DFT results

| compound | space group | theory | remark | result |
|---|---|---|---|---|
| tetragonal SnHgK2Te4 | I-42m | PET-OMAD-S (machine-learned potential) | - | shear modulus (Hill average) 8.74 GPa; Young's modulus (Hill average) 22.73 GPa; elastic constant C11 35.31 GPa; elastic constant C12 15.21 GPa; elastic constant C13 6.25 GPa; elastic constant C33 44.06 GPa |
| Y4C3 | I-43d | SevenNet-l3i5 (machine-learned potential) | - | shear modulus (Hill average) 34.92 GPa; Young's modulus (Hill average) 93.84 GPa; elastic constant C11 148.4 GPa; elastic constant C12 75.86 GPa; elastic constant C44 34.05 GPa; Poisson's ratio (Hill average) 0.344 |
| Si2MoWO10 | P-1 | SevenNet-0 (machine-learned potential) | - | shear modulus (Hill average) 41.97 GPa; Young's modulus (Hill average) 104.6 GPa; highest zone-centre vibration of the computed cell 1073 cm⁻¹; Poisson's ratio (Hill average) 0.246; longitudinal speed of sound in a polycrystal 5.307 km/s; transverse speed of sound in a polycrystal 3.078 km/s |
| rhombohedral AlGa3N3P | R3m | PET-OMat-S (machine-learned potential) | - | shear modulus (Hill average) 80.28 GPa; Young's modulus (Hill average) 200.2 GPa; elastic constant C11 256.7 GPa; elastic constant C12 81.67 GPa; elastic constant C13 58.54 GPa; elastic constant C33 274.6 GPa |
| monoclinic ordered ZnS0.6Te0.4 | C2 | MACE-MPA-0 (machine-learned potential) | - | shear modulus (Hill average) 25.97 GPa; Young's modulus (Hill average) 67.31 GPa; highest zone-centre vibration of the computed cell 274.0 cm⁻¹; Poisson's ratio (Hill average) 0.296; longitudinal speed of sound in a polycrystal 4.330 km/s; transverse speed of sound in a polycrystal 2.332 km/s |
| cubic SnCuPtMg | F-43m | PET-OMAD-S (machine-learned potential) | - | shear modulus (Hill average) 19.37 GPa; Young's modulus (Hill average) 55.07 GPa; elastic constant C11 118.1 GPa; elastic constant C12 117.2 GPa; elastic constant C44 62.41 GPa; Poisson's ratio (Hill average) 0.422 |
| triclinic In2AgCuS2Se2 | P1 | PET-OMAD-S (machine-learned potential) | - | shear modulus (Hill average) 17.18 GPa; Young's modulus (Hill average) 47.03 GPa; highest zone-centre vibration of the computed cell 299.7 cm⁻¹; energy of mixing from AgInSSe and CuInSSe in the Cc structure 3.870 meV/atom; Poisson's ratio (Hill average) 0.368; longitudinal speed of sound in a polycrystal 3.901 km/s |
| monoclinic SnIn2Al2O8 | C2/m | SevenNet-l3i5 (machine-learned potential) | - | shear modulus (Hill average) 57.12 GPa; Young's modulus (Hill average) 149.1 GPa; highest zone-centre vibration of the computed cell 800.1 cm⁻¹; energy of mixing from In4SnO8 and Al4SnO8 in the C2/m structure -22.45 meV/atom; Poisson's ratio (Hill average) 0.305; longitudinal speed of sound in a polycrystal 6.289 km/s |
| tetragonal ordered CdS0.6Te0.4 | I-4m2 | Stillinger-Weber (force field) | - | shear modulus (Hill average) 28.06 GPa; Young's modulus (Hill average) 71.17 GPa; elastic constant C11 84.43 GPa; elastic constant C12 27.95 GPa; elastic constant C13 37.76 GPa; elastic constant C33 85.53 GPa |
| monoclinic ordered Ta0.5Nb2.5N5 | Cm | PET-OMat-S (machine-learned potential) | - | shear modulus (Hill average) 85.30 GPa; Young's modulus (Hill average) 225.4 GPa; highest zone-centre vibration of the computed cell 830.9 cm⁻¹; energy of mixing from Ta3N5 and Nb3N5 in the Cmcm structure 1.201 meV/atom; Poisson's ratio (Hill average) 0.321; longitudinal speed of sound in a polycrystal 7.254 km/s |
| monoclinic In2Se2BrI | Cm | LDA | doubtful: it relaxed to a cell whose proportions differ from the given one's by over 8% | shear modulus (Hill average) 8.40 GPa; Young's modulus (Hill average) 22.23 GPa; Poisson's ratio (Hill average) 0.324 |
| orthorhombic InGa3As2Bi2 | Amm2 | PET-MAD-S 1.6 (machine-learned potential) | - | shear modulus (Hill average) 27.26 GPa; Young's modulus (Hill average) 68.82 GPa; Poisson's ratio (Hill average) 0.262; longitudinal speed of sound in a polycrystal 3.625 km/s; transverse speed of sound in a polycrystal 2.058 km/s; elastic Debye temperature 222.3 K |